* rutile MgF2(001) slab, 13.8-Å-thick slab: r²SCAN+D4 ionization energy 8.24 eV
* NaLiBe2As2(11-20) slab (P-3m1, #164), 5.7-Å-thick slab: hybrid DFT (HSE06) ionization energy 4.98 eV